DFT results

When Sr<sub>2</sub>In<sub>3</sub>Ga<sub>4</sub>Al (P-4m2) is calculated with r²SCAN, the V/N is 24.1 Å³ per atom.